{"formula": "high-temperature tetragonal NbO(PO4)", "xc": "HSE06 hybrid DFT", "computed bandgap energy [eV]": 4.99}